YPo (Fm$\bar{3}$m), Bi$_{Po}$ center, Bi doping level: 6.25% by vdW-DF2 => density of states within about 0.4 eV of the Fermi energy 0.705 states/eV per atom